DFT results

InGaZnO4 in the amorphous state, O atom (of a hydroxyl; neighbours Ga at 1.98 Å (which has 5 O), In at 2.20 Å (6 O), Zn at 2.30 Å (5 O); H at 0.969 Å; 0.97 Å from the defect) at interstitial H (charge +1; as a hydroxyl; nearest metals Zn at 2.5 Å, Ga at 2.5 Å, In at 2.6 Å, Zn at 2.6 Å and In at 2.9 Å) / r2SCAN meta-GGA (remark: such values missed their lab check; a learned potential made the glass; includes a lasting rearrangement of the glass) / quadrupole coupling C_Q of ¹⁷O -6.16 MHz / field-gradient asymmetry η 0.55